First-principles data

[DFT-r2SCAN] hexagonal Sc3In (space group P63/mmc): density = 4.48 g/cm³, energy above competing phases = -24 meV/atom, cohesive energy = 4.00 eV/atom, states at Fermi level = 0.78 per eV per atom; vs observed: density 4.38 g/cm³ (hexagonal)
[DFT-r2SCAN] CaGa3 (space group Pm-3m, no. 221): density = 5.25 g/cm³, energy above competing phases = 195 meV/atom, cohesive energy = 2.94 eV/atom, states at Fermi level = 0.36 per eV per atom
[DFT-r2SCAN] Al5O7(OH) (space group P63mc, no. 186): density = 3.71 g/cm³, energy above competing phases = 6 meV/atom, cohesive energy = 6.14 eV/atom; vs observed: density 3720 kg/m³ (tohdite, 298 K)
[DFT-r2SCAN] Pr2SiP (space group Cmcm, no. 63): density = 5.43 g/cm³, energy above competing phases = 7 meV/atom, states at Fermi level = 0.35 per eV per atom
[r2SCAN+rVV10] Tl2TeBr4 (space group I4/mmm): density = 5.87 g/cm³, energy above competing phases = 52 meV/atom, cohesive energy = 2.54 eV/atom
[DFT-r2SCAN] Mg3WN4 (space group Pmn21, no. 31): density = 5.05 g/cm³, energy above competing phases = -153 meV/atom, cohesive energy = 5.11 eV/atom
[r2SCAN+U+rVV10] Cu3Ni(OH)6Cl2 (space group R-3m, no. 166): density = 3.80 g/cm³, energy above competing phases = -19 meV/atom
[DFT-r2SCAN] LiLa12Co6 (space group Im-3, no. 204): density = 6.26 g/cm³, energy above competing phases = 57 meV/atom, cohesive energy = 4.06 eV/atom, states at Fermi level = 0.90 per eV per atom
[r2SCAN+U] Ruddlesden-Popper K3Mn2F7: density = 3.17 g/cm³, energy above competing phases = 0 meV/atom
[DFT-r2SCAN] AlGeS (space group R-3m): density = 3.20 g/cm³, energy above competing phases = 61 meV/atom, cohesive energy = 4.14 eV/atom
[r2SCAN+U] SrCaCu(PO4)2 (space group Cm, no. 8): density = 3.59 g/cm³, energy above competing phases = 11 meV/atom
[DFT-r2SCAN] Sr2Ag3Ga5 (space group Ibam, no. 72): density = 6.53 g/cm³, energy above competing phases = 27 meV/atom, cohesive energy = 3.01 eV/atom, states at Fermi level = 0.38 per eV per atom
[DFT-r2SCAN] TlZnF3 (space group Pm-3m, no. 221): density = 7.75 g/cm³, energy above competing phases = -8 meV/atom, cohesive energy = 3.59 eV/atom
[DFT-r2SCAN] Cu3PO4 (space group P-3m1, no. 164): density = 5.22 g/cm³, energy above competing phases = 98 meV/atom, cohesive energy = 4.56 eV/atom
[DFT-r2SCAN] BeAl2SiN4 (space group Pmn21): density = 3.25 g/cm³, cohesive energy = 5.84 eV/atom
[r2SCAN+U] CeNi(BO3)2 (space group R-3, no. 148): density = 4.95 g/cm³, energy above competing phases = 29 meV/atom